Computed values

Formula	Space group	Theory	Result
monoclinic NiCrO(PO₄)	C2/c	r2SCAN+U	electron effective mass m_n* (density of states) 1.3 m₀; N_c at room temperature 3.8e+19 per cm³; E(next same-spin CB) − E(lowest CB) 0.36 eV; exchange splitting between the conduction band minima of the two spin channels 1.07 eV; m_h* 2.5 m₀; hole DOS mass m_dh 2.1 m₀
trigonal CaCdCoF₆	P3̄1c	r2SCAN+U	electron effective mass m_n* (density of states) 0.55 m₀; N_c at room temperature 1e+19 per cm³; E(next same-spin CB) − E(lowest CB) 0.52 eV; hole DOS mass m_dh 42 m₀; N_v at room temperature 6.8e+21 per cm³; VB1–VB2 splitting in the spin channel of the VBM 0.00 eV
KBa4Np3O12	Im-3m	r²SCAN	electron effective mass m_n* (density of states) 14 m₀; N_c at room temperature 1.3e+21 per cm³; E(next same-spin CB) − E(lowest CB) 0.00 eV; m_h* 43 m₀; hole DOS mass m_dh 22 m₀; N_v at room temperature 2.6e+21 per cm³
trigonal PrCoIrO₆	P312	r2SCAN+U	electron effective mass m_n* (density of states) 13 m₀; N_c at room temperature 1.2e+21 per cm³; E(next same-spin CB) − E(lowest CB) 0.07 eV; m_h* 4.0 m₀; hole DOS mass m_dh 6.9 m₀; N_v at room temperature 4.6e+20 per cm³
triclinic Mn₆TiO₁₂	P1̄	r2SCAN+U	electron effective mass m_n* (density of states) 1.3 m₀; N_c at room temperature 3.9e+19 per cm³; E(next same-spin CB) − E(lowest CB) 0.38 eV; exchange splitting between the conduction band minima of the two spin channels 1.69 eV; m_h* 3.6 m₀; hole DOS mass m_dh 4.2 m₀
monoclinic Y₂Cu₂O₅	C2/m	r²SCAN	electron effective mass m_n* (density of states) 9.7 m₀; N_c at room temperature 7.6e+20 per cm³; E(next same-spin CB) − E(lowest CB) 0.84 eV; m_h* 1.0 m₀; hole DOS mass m_dh 3.4 m₀; N_v at room temperature 1.6e+20 per cm³
monoclinic Tl₃PrNd₂Se₆	C2/m	r2SCAN+rVV10	electron effective mass m_n* (density of states) 2.4 m₀; N_c at room temperature 9.1e+19 per cm³; CB1–CB2 separation 0.28 eV; m_h* 0.29 m₀; hole DOS mass m_dh 0.29 m₀; N_v at room temperature 3.9e+18 per cm³
monoclinic Ba₂NpZrO₆	C2/m	r²SCAN	electron effective mass m_n* (density of states) 32 m₀; N_c at room temperature 4.5e+21 per cm³; E(next same-spin CB) − E(lowest CB) 0.17 eV; m_h* 13 m₀; hole DOS mass m_dh 16 m₀; N_v at room temperature 1.5e+21 per cm³
triclinic C₁₅H₁₅N₃OS	P1̄	r2SCAN+rVV10	electron effective mass m_n* (density of states) 4.0 m₀; N_c at room temperature 2e+20 per cm³; CB1–CB2 separation 0.01 eV; m_h* 18 m₀; hole DOS mass m_dh 13 m₀; N_v at room temperature 1.1e+21 per cm³
rhombohedral Na₈ZrSi₆O₁₈	R3̄m	r²SCAN	electron effective mass m_n* (density of states) 0.53 m₀; N_c at room temperature 9.7e+18 per cm³; CB1–CB2 separation 0.41 eV; m_h* 13 m₀; hole DOS mass m_dh 21 m₀; N_v at room temperature 2.4e+21 per cm³
BeP2	P21/c	r²SCAN	electron effective mass m_n* (density of states) 1.2 m₀; N_c at room temperature 3.5e+19 per cm³; CB1–CB2 separation 0.19 eV; m_h* 0.46 m₀; hole DOS mass m_dh 1.2 m₀; N_v at room temperature 3.3e+19 per cm³
RaPb2Se3	Immm	r2SCAN+rVV10	electron effective mass m_n* (density of states) 0.89 m₀; N_c at room temperature 2.1e+19 per cm³; CB1–CB2 separation 0.08 eV; m_h* 0.48 m₀; hole DOS mass m_dh 0.86 m₀; N_v at room temperature 2e+19 per cm³